Formula	Space group	Method	Result
FeCuN	P4/nmm	DFT-PBEsol	transverse speed of sound in a polycrystal 2.820 km/s; elastic Debye temperature 445.2 K
Ga₄NP₃	P3m1	DFT (LDA)	volume 17.8 Å³/atom